Simulation summary

Within LAK, the (110) surface of 3C-SiC [F-43m] (20.1 Å film, hydrogen-capped) is found to have an electron affinity of 2.96 eV.
A two-dimensional crystal of HfTiS<sub>2</sub>Se<sub>2</sub> [Cm, monoclinic] (number of layers: 1) was studied in PBE+D3(BJ), where its electron affinity equals 5.45 eV.
the (110) InGa<sub>2</sub>N<sub>3</sub> surface [Cmc2<sub>1</sub>, orthorhombic] (film thickness 9.9 Å) was studied in PW91, where its electron affinity equals 4.45 eV.
The (110) surface of hafnon (hafnium silicate) (film thickness 11.6 Å) was studied in r2SCAN+D3(BJ)-ATM, where its electron affinity equals 3.06 eV.